Simulation summary

Within transition-state theory on ωB97M-V//r2SCAN+rVV10, the reaction O-H* + Ru(EtCp)(NC4H4) → O-Ru(EtCp)* + pyrrole (Ru(EtCp)(NC4H4) = (ethylcyclopentadienyl)(pyrrolyl)ruthenium) at a full inhibitor layer of acetic acid (bound by AcOH + OH* → C2H3O2* + H2O; 3.4 per nm²), less one molecule per cell, on a-SiO<sub>2</sub> (4.1 OH/nm²) (10 Pa gas pressure, 1.45 nm² cell) (remark: not checked against measurements; one patch of a glass that a learned potential made; the slab has a lower form; with estimated vibrations) is found to have an Arrhenius parameter E<sub>a</sub> for the rate constant from the adsorbed state at 250 °C of 1.51 eV, a log10 k<sub>fwd</sub> (k<sub>fwd</sub> in s⁻¹, adsorbed reactant) at 250 °C of -2.5, a log10 of the backward rate constant (s⁻¹) at 250 °C of 9.2, an Arrhenius desorption energy E<sub>des</sub> of the gaseous product, T = 250 °C of 0.59 eV, a log10 of the rate coefficient for desorption of the gaseous product in s⁻¹ at 250 °C of 12.0 and a log10 of the fraction of impinging molecules that react at 250 °C of -11.4.
Within DD-PBE0 on HSE06 geometries, an As-for-Si substitution adjacent to H at an interstitial site in 4H-silicon carbide in P6<sub>3</sub>mc (4H polytype, charge +1, spin 1/2, on the quasi-cubic site of Si, about Cs symmetry, nucleus: C with 3 Si at 1.89 to 1.91 Å and 1 As at 1.92 Å, 1.92 Å from the atom with the most spin, mean of 2 alike) (remark: this charge is never the stable one) is found to have an isotropic HFCC for ¹³C of 14.6 MHz, a dipolar part of the ¹³C hyperfine interaction, (A∥ − A<sub>iso</sub>)/2 of 6.19 MHz and a net unpaired spin inside the atomic Voronoi polyhedron of 0.059 electrons.
the reaction ReH<sub>2</sub>⁺(g) → ReH(g) + H⁺(g) was studied in ωB97M-V//ωB97X-D3(BJ) (remark: not checked against measurements), where its ΔE<sub>diss</sub>(0 K) equals 8.37 eV.
Within r²SCAN, the 12 O atoms (those within 4 Å of the defect) at an O vacancy holding one H (charge +1; as H on metal; the missing O was bonded to 2 Ga and 2 Zn; nearest metals Ga at 1.7 Å, Zn at 2.5 Å, Zn at 2.7 Å, Zn at 3.4 Å and Ga at 3.6 Å) in amorphous oxide of Ga and Zn in the atomic ratio 1:2 (remark: not checked against measurements; a learned potential made the glass; includes a lasting rearrangement of the glass; without the cell's charged background, about 0.2 eV higher per unit of positive charge) is found to have a mean initial-state ΔE<sub>B</sub>(O 1s) relative to the same atoms with no defect of -0.08 eV.
W-site Ge at the energy barrier top for 1/2[1-11] shear on (110) in tungsten in Im-3m was studied in r²SCAN (remark: not checked against measurements), where its segregation energy at the site closest to the fault plane (negative = bound) equals -1.015 eV and its change in fault energy per 1% of sites, estimated for a dilute random solid solution equals -43.2 mJ/m².
Within TASK, an O vacancy near the interface of amorphous SiO2 on amorphous InGaZnO4 (model 2) (4.4 Å into the amorphous SiO2 from interface 1, at a site bonded to 2 Si) (remark: one site in one model; a nearby site is lower; a lower state of another sort isn't counted; not converged with the cell's size; the same calculation in HSE06 missed its lab check) is found to have an E<sub>t</sub> − E<sub>v</sub> (+2/0), a-InGaZnO<sub>4</sub> of 1.39 eV.
substitutional Ag at the Si site 0.3 Å below the Ni/Si-terminated NiSi(111) surface (shortest axis b, longest axis c) was studied in BEEF-vdW on rescaled rev-vdW-DF2 geometries (remark: the same calculation in rev-vdW-DF2 missed its lab check on pure metals), where its reaction energy ΔE for host + Ag(s) → Ag-substituted host + Si(s) equals 0.82 eV and its energy of the impurity at this site relative to the same kind of site 4.9 Å deep (negative means more stable here) equals -1.03 eV.
Within CCSD(T)//ωB97X-D3(BJ), the reaction VH<sub>2</sub>(g) + e⁻ → VH⁺(g) + H⁻(g) + e⁻ (remark: not checked against measurements) is found to have a minimum energy thermochemically required for the reaction at 0 K of 8.78 eV.
A Sn-for-Te substitution in hexagonal molybdenum ditelluride was studied in r2SCAN+rVV10 with HSE06 band edges (remark: a charge may not be stable), where its E(−1/−2) - E<sub>VBM</sub> equals 0.97 eV and its E<sub>CBM</sub> - E(−1/−2) equals 0.22 eV.
the gas-phase dissociative electron attachment e⁻ + HNEtMe → C2H5 + NHMe⁻ (parent molecule: ethylmethylamine) was studied in ωB97M-V//ωB97X-D3(BJ) (remark: not checked against measurements), where its minimum energy thermochemically required for the reaction at 0 K equals 3.05 eV.
A substitutional Au impurity adjacent to H at an interstitial site in diamond cubic silicon (charge +1, spin 1/2, about C1 symmetry, nucleus: Si with 4 Si at 2.34 to 2.36 Å, 6.05 Å from the atom with the most spin) was studied in r2SCAN on HSE06 geometries (remark: the isotropic part lacks core polarization), where its isotropic hyperfine interaction with the ²⁹Si nucleus equals -18.8 MHz and its silicon-29 dipolar hyperfine coupling constant (A∥ − A<sub>iso</sub>)/2 equals -4.70 MHz.
gaseous Te2 (name: ditellurium) was studied in PBE0-D3(BJ)//ωB97X-D3(BJ) (remark: the singlet is spin-contaminated, so the true gap is probably about twice this), where its ΔE<sub>elec</sub>(singlet − triplet) equals 0.20 eV.
gaseous W(iPr)F5 (name: pentafluoro(isopropyl)tungsten) was studied in ωB97X-D3(BJ), where its center-to-ligand W-C separation equals 2.118 Å, its minimum W–F distance between central atom and ligand equals 1.850 Å, its center-to-ligand d<sub>max</sub>(W–F) equals 1.863 Å, its smallest C–W–F valence angle equals 79 degrees, its θ<sub>max</sub>(C–W–F) equals 146 degrees and its smallest F–W–F bond angle equals 80 degrees.
Within LAK on r2SCAN geometries, a Ga atom (bonded to 4 O; 3.45 Å from the defect) at an O vacancy holding one H (charge +1; as H on metal; the missing O was bonded to 3 Ga; nearest metals Ga at 1.8 Å, Ga at 1.8 Å, Ga at 2.6 Å, Ga at 3.1 Å and Ga at 3.4 Å) in amorphous Ga<sub>2</sub>O<sub>3</sub> (remark: such values missed their lab check; a learned potential made the glass) is found to have a gallium-71 quadrupolar coupling C_Q of 15.5 MHz.
the iron–hafnium neutral-atom pair in isolation (head-on impact, CM-frame energies, lowest electronic state obtained) was studied in scalar-relativistic CCSD(T) (remark: not checked against measurements), where its internuclear separation at closest approach for E = 300 eV equals 0.834 Å.
The reaction [C4H9S]* + MoO2Cl2 → Cl* + [C4H9S]MoO2Cl at a full inhibitor layer of butanethiol (bound by BuSH + OH* → C4H9S* + H2O; 4.1 per nm²), less one molecule per cell, on a-WO<sub>3</sub> with 4.1 OH/nm² (W native oxide model) (1.46 nm² surface unit cell) was studied in ωB97M-V//r2SCAN+rVV10 (remark: not checked against measurements; from a constrained structure, not a true saddle; one patch of a glass that a learned potential made), where its apparent barrier (transition state vs. separated reactants) equals -0.01 eV and its E<sub>TS</sub> − E<sub>IS</sub>, with the adsorbed state as initial state (IS) equals 0.88 eV.
The reaction MoCp2H2 → MoH(C5H5)2* + H* (MoCp2H2 = bis(cyclopentadienyl)dihydridomolybdenum) on clean TiSi<sub>2</sub>(001) with the C54 structure (10 Pa gas pressure, 1.57 nm² cell) was studied in transition-state theory on optB88-vdW//r2SCAN+rVV10 (remark: r2SCAN+rVV10 missed its lab check on sticking probabilities; a higher saddle may lie on the way; the slab has a lower form), where its log10 of the fraction of impinging molecules that react at 250 °C equals 0.0.
Within r²SCAN, an O atom (bonded to 1 In and 2 Zn; to 1 In, 1 Ga and 2 Zn without the defect; 3.40 Å from the defect) at interstitial H (charge +1; as a hydroxyl; nearest metals Ga at 2.4 Å, In at 2.4 Å, In at 2.7 Å, Zn at 2.8 Å and Zn at 3.0 Å) in amorphous In-Ga-Zn oxide (In:Ga:Zn = 2:1:2) (remark: such values missed their lab check; a learned potential made the glass) is found to have a ¹⁷O quadrupolar coupling constant C_Q of 4.02 MHz and an asymmetry parameter η of the electric field gradient tensor of 0.55.
Within r2SCAN + T-matrix and Boltzmann transport, a Sc-for-Al substitution in alpha-alumina (isotropic average, with 1e20 neutral defects per cm³) (remark: this method missed its lab check) is found to have a lattice thermal conductivity (LTC) at T = 200 K of 61.8 W m-1 K-1, a lattice thermal conductivity (LTC) at T = 400 K of 24.6 W m-1 K-1 and a lattice thermal conductivity (LTC) at T = 600 K of 16.1 W m-1 K-1.
A Ga atom (bonded to 5 O at 1.91 to 1.99 Å) in amorphous Ga-Zn oxide (Ga:Zn = 2:1) (defect-free, quenched sample 2) was studied in LAK on r2SCAN geometries (remark: such values missed their lab check; a learned potential made the glass; the sign means little, as η is near 1), where its gallium-71 quadrupolar coupling C_Q equals -9.9 MHz.
Within a collision-limit estimate on ωB97M(2)//PBE0-D3(BJ), the gas-phase reaction GaMe2Br → GaMe2 + Br (remark: not checked against measurements) is found to have an upper limit of log10 k∞ (k∞ in s⁻¹) at 200 °C of -27.8, an upper limit of log10 k∞ (k∞ in s⁻¹) at 300 °C of -20.1 and an upper limit of log10 k∞ (k∞ in s⁻¹) at 400 °C of -14.6.
a Si DB (back bonds: 2 Ge, 1 O) near the HfO<sub>2</sub>/SiO<sub>2</sub>/Si<sub>0.75</sub>Ge<sub>0.25</sub>(001) interface (Si<sub>0.75</sub>Ge<sub>0.25</sub> pseudomorphic to Si) (0.4 Å into the Si0.75Ge0.25 from interface 4, the lower (001) face of Si0.75Ge0.25 against SiO2, total charge 0, reaction: Si-H + HF → Si-F + H2) was studied in r2SCAN+rVV10 (remark: one path at one site in one model; the products have a lower arrangement; not checked against measurements), where its final-state energy E<sub>FS</sub> measured from the neutral passivated site and gas-phase HF at infinite separation equals -1.51 eV.
CH<sub>3</sub>CHC(O)CHCHC* + O* → CH<sub>2</sub>CHC(O)CHCHC* + OH* on Rh(211) was studied in optB88-vdW//rev-vdW-DF2 (remark: not checked against measurements), where its surface reaction energy ΔE, each adsorbate in its own cell equals -0.52 eV.
wurtzite AlN with Mg on 16.7% of the cation sites and Ta on 8.33% of the cation sites ((0001) film at +3% biaxial strain, one quasi-random Al36Mg8Ta4N48 cell, uniform polarization reversal through the layered hexagonal structure) was studied in r²SCAN (remark: not checked against measurements), where its switching barrier E<sub>b</sub> equals 130.7 meV per formula unit, its ΔE(reversed − initial), same dopant site occupancy equals 6.1 meV per formula unit and its half the switched polarization along c equals 111.4 μC/cm².
Within r²SCAN, a self-supporting film (orientation (110), thickness 0.47 nm) of niobium in Im-3m (2 monolayers) is found to have a relaxed interlayer spacing d_1,2 (layers numbered from the top) of 2.136 Å.
Within r2SCAN-D4/SMD//B3LYP-D4 with no outer waters, the aqueous conversion of [AlF3(OH)]⁻ (tetrahedral, singlet) to [AlF3(OH)(H2O)]⁻ (trigonal bipyramidal, singlet) (balanced with H2O(l)) (remark: not checked against measurements) is found to have a standard Gibbs energy change at 25 °C of 23.2 kJ mol⁻¹.
Within r2SCAN+rVV10, atomic O adsorbed on bare Ge(100), with buckled dimers (p(2×2)) (coverage 0.78 per nm²) (remark: this method missed its lab check; a bond of the surface opens) is found to have an E<sub>ad</sub> (negative values indicate attraction to the surface) of -5.34 eV and an E<sub>ad</sub> referenced to 0.5 O<sub>2</sub> of -2.51 eV.
An O atom (bonded to O, and to Si of the surface; one of 2 alike) of intact adsorbed O3 on (2×1)-reconstructed Si<sub>0.5</sub>Ge<sub>0.5</sub>(100) with each dimer atom capped by a single H (adsorption density 0.82 nm⁻²) was studied in PBEsol ΔSCF on r2SCAN+rVV10 geometries (remark: not checked against measurements; one random arrangement of the alloy; at best metastable, as a reacted form is lower; a bond of the surface opens; less sure, as electrons probably drifted into a level that the hole pulls down), where its O 1s XPS chemical shift referenced to the O-bonded O atom of gas-phase O<sub>3</sub> equals -4.72 eV.
A Ga atom (bonded to 4 O; 2.85 Å from the defect) at an O vacancy holding two H (charge +2; as one H on metal and a hydroxyl; the missing O was bonded to 1 In, 2 Ga and 1 Zn; nearest metals Zn at 1.8 Å, In at 2.0 Å, Ga at 2.4 Å, Ga at 2.8 Å and Ga at 3.2 Å) in non-crystalline In–Ga–Zn oxide with [In]:[Ga]:[Zn] = 1:2:1 was studied in r²SCAN (remark: such values missed their lab check; a learned potential made the glass; includes a lasting rearrangement of the glass), where its gallium-71 quadrupolar coupling C_Q equals 17.1 MHz and its asymmetry parameter η of the electric field gradient tensor equals 0.37.
Within ωB97X-D3(BJ), gaseous PtI4⁻ (doublet, anion of: platinum tetraiodide) is found to have a minimum Pt–I distance between central atom and ligand of 2.539 Å, a center-to-ligand d<sub>max</sub>(Pt–I) of 2.586 Å, a smallest I–Pt–I bond angle of 91 degrees and a maximum I-Pt-I angle of 171 degrees.
the yttrium–lutetium neutral-atom pair in isolation (for the lowest-energy unrestricted determinant found) was studied in scalar-relativistic MP2 (remark: unlike r2SCAN's), where its net number of unpaired electrons at 1.2 Å equals 0.00, its net number of unpaired electrons at 1.8 Å equals 0.00 and its net number of unpaired electrons at 2.2 Å equals 0.00.
N trapped at a vacancy in Co in P63/mmc (ferromagnetic) was studied in RPBE (remark: not checked against measurements), where its log₁₀ c<sub>v</sub> for 50% N trapping at 100 °C (c<sub>v</sub> in vacancies per host atom) equals -7.3, its log₁₀ c<sub>v</sub> for 50% N trapping at 400 °C (c<sub>v</sub> in vacancies per host atom) equals -4.4 and its log₁₀ c<sub>v</sub> for 50% N trapping at 800 °C (c<sub>v</sub> in vacancies per host atom) equals -3.1.